Computed values

- hexagonal gallium nitride, Mn_Ga–Sc_Ga center, charge 0, spin 2, about Cs symmetry, nucleus: Ga with 4 N at 1.94 to 1.95 Å, 3.13 Å from the atom with the most spin, mean of 2 alike: PBEsol on HSE06 geometries (remark: the isotropic part lacks core polarization) A_iso(⁶⁹Ga) 18.2 MHz, ⁶⁹Ga anisotropic hyperfine parameter b (A∥ = a + 2b) 0.99 MHz